Calculated properties

- SnMgCd₈S₂Te₄Se₄ (P2/m): PBEsol (remark: doubtful: the cell and its end members may not have kept one structure) E_mix (ref. Cd₄SnSTe₂Se₂ and Cd₄MgSTe₂Se₂, both C2/m) -3.484 meV atom⁻¹